Simulation summary

Compound & Space group & System & Method & Remark & Defect formation energy [eV] \\
\hline
SnGe4Si7 & P3m1, No. 156 & neutral point defect V_Si (site 2 of 7), 36-atom cell, chemical potentials of the pure elements & r²SCAN & - & 1.12 \\
strontium tin sulfide (SrSnS2) & Pmn21, No. 31 & neutral point defect V_Sn, 32-atom cell, chemical potentials of the pure elements & WC & doubtful: it includes the strain energy of another functional's geometry & 1.13 \\
Si2CGe & Cmm2, No. 35 & neutral point defect V_C (site 2 of 2), 32-atom cell, chemical potentials of the pure elements & r²SCAN & - & 1.82 \\
intermetallic MgLaRu & P31m, No. 157 & neutral point defect V_Ru (next to 6 La and 3 Mg), 27-atom cell, chemical potentials of the pure elements & HSE06 & doubtful: it includes the strain energy of another functional's geometry & -0.36 \\
magnesium cadmium tin oxide (Mg3CdSn2O8) & C2/m, No. 12 & neutral point defect V_Sn, 28-atom cell, chemical potentials of the pure elements & PBEsol & - & 10.21 \\
Zr3Au2Al & I41/amd & neutral Al-on-Au antisite, 48-atom cell, from the pure elements & AM05 & doubtful: it includes the strain energy of another functional's geometry & 0.02 \\
Ca5Ge3H & I4/mcm, No. 140 & neutral point defect H_i, 36-atom cell, chemical potentials of the pure elements & r²SCAN+SOC & doubtful: it includes the strain energy of another functional's geometry & -0.25 \\
titanium molybdenum telluride (TiMo3Te8) & Cm, No. 8 & neutral point defect Ti_Mo (site 2 of 2), 24-atom cell, chemical potentials of the pure elements & LDA & doubtful: it includes the strain energy of another functional's geometry & -1.31 \\
CdHgS2 & I-42d & neutral Cd-on-Hg antisite, 32-atom cell, from the pure elements & r²SCAN & - & -1.20 \\
CsRbMg2Bi2 & P4mm & neutral Rb-on-Cs antisite, 48-atom cell, from the pure elements & PBEsol & - & 0.07 \\
Zn8SeTe7 & Cm & neutral Te vacancy (site 4 of 5), 32-atom cell, from the pure elements & HSE06 & doubtful: it includes the strain energy of another functional's geometry & 3.23 \\
intermetallic Nb4Rh & R-3m, No. 166 & neutral point defect V_Rh, 35-atom supercell, Nb-rich conditions & PBEsol & - & 3.06 \\
intermetallic NiCu2 & P-3m1, No. 164 & neutral point defect B_i, 27-atom supercell, Cu-rich conditions & PBEsol & - & 0.61 \\
Mg14ZnGa & P-6m2 & neutral Zn interstitial, 48-atom cell, from the pure elements & PBEsol & doubtful & 0.76 \\
bismuth vanadium oxide (BiVO4) & Pnna, No. 52 & neutral point defect O_i, 48-atom cell, chemical potentials of the pure elements & HSE06 & - & 1.49 \\
manganese chromium selenide (MnCr2Se4) & P-1, No. 2 & neutral point defect V_Mn, 28-atom cell, chemical potentials of the pure elements & optPBE-vdW & doubtful: it includes the strain energy of another functional's geometry & 0.23 \\